With DFT-r2SCAN, we obtain for an O atom (bonded to 1 In and 2 Ga; 3.29 Å from the defect) at an O vacancy holding one H (charge +1; as H on metal; the missing O was bonded to 2 In and 1 Ga; nearest metals Ga at 1.9 Å, In at 2.0 Å, In at 2.4 Å, Ga at 3.3 Å and Zn at 3.4 Å) in a-InGaZnO4 (cooling rate 3 K/ps) (remark: not checked against measurements; a learned potential made the glass; without the cell's charged background, about 0.2 eV higher per unit of positive charge; with the core hole its sign may differ) an initial-state O 1s binding energy relative to the average for oxygen in the defect-free film of 0.20 eV and an O 1s binding energy shift in the initial-state approximation, relative to the same atom without the defect of 0.07 eV. With r2SCAN with semicore states, we obtain for an In atom (bonded to 5 O at 2.06 to 2.23 Å) in am-In2O3 (no defects, quench #1) (remark: such values missed their lab check, which had only other elements; a learned potential made the glass) a QCC C_Q for In-115 of 219 MHz.